crystal & symmetry & case & functional & remark & ionization energy [eV] \\
\hline
PtS2 & P-3m1 & sheet, 2 layers & DFT-LDA & - & 5.61 \\
TlSbPBr & R3m & (11-20) surface, 7.9 Å film & GGA-PBE & - & 4.27 \\
ordered Hf0.5Zr0.5Se2 & I-4m2 & (1 0 0) surface, 5.3 Å slab & GGA-PBEsol & - & 5.84 \\
Zr2IrAuSn2 & R3m & (11-20) surface, 4.5 Å film & DFT-LDA & - & 4.36 \\
ordered Ge0.5Si0.5O2 & Cmmm & (1 0 0) surface, 12.1 Å slab & HSE & - & 9.34 \\
GaAl4P2Sb3 & R3m & (11-20) surface, 4.2 Å film & GGA-PBEsol & - & 5.34 \\
In2Ca3As4 & Pnnm & (0 0 1) surface, 8.7 Å slab & GGA-PBEsol & - & 4.08 \\
yttrium niobate & P2/c & (0 0 1) surface, 7.9 Å slab & RPBE & - & 6.80 \\
ordered Al0.25Ga0.75As & Cm & (0 1 0) surface, 9.9 Å slab & HSE06@PBE & - & 5.56 \\
ordered Ga0.25Al0.75Sb & R3m & (11-20) surface, 4.4 Å slab & HSE & - & 5.48 \\
WMo3Se6Te2 & - & sheet & HSE06@PBE & doubtful & 5.02 \\
Sc3AlN4 & C2/m & (010) surface, 4.6 Å film & GGA-PBEsol & - & 3.63 \\